free-standing HfO2 slab (parent phase: tetragonal P42/nmc, orientation: (110), cation layers: 8), indexed on a 3.6 × 3.6 × 5.2 Å cell, in-plane lattice relaxed, with areas as cut, bare; HSE06 on r2SCAN+rVV10 geometries (remark: not checked against measurements; the k-mesh can miss a band edge); bulk-based electron affinity of the surface with the higher vacuum level: 2.91 eV; EA (bulk band edge, lower-vacuum-level surface): 2.82 eV